vdW-DF run on W3Se4STe (Cm) (remark: doubtful: it includes the strain energy of another functional's geometry) finished: ΔH_mix relative to W3Se5Te (Cm) and W3S5Te (Cm) = 2.294 meV atom⁻¹
MS0 run on W3SeS4Te (#8) (remark: doubtful: it includes the strain energy of another functional's geometry) finished: ΔH_mix relative to W3Se5Te (Cm) and W3S5Te (Cm) = -2.695 meV atom⁻¹